binary-encounter-Bethe (BEB) theory on G0W0 levels//ωB97X-D3(BJ) gives gaseous SiF(NMe2)2 (name: bis(dimethylamido)fluorosilicon) (remark: not checked against measurements) an electron ionization (EI) cross-section peak energy of 76 eV.